tetragonal SrHfO3 (space group I4/mcm) by PBE0 → formation energy -3.47 eV/atom; vs measured: SrHfO3 (Pnma): formation enthalpy -426.26 kcal/mol (298 K)
rhombohedral CaIrF6 (space group No. 148) by DFT (r2SCAN) → formation energy -2.64 eV/atom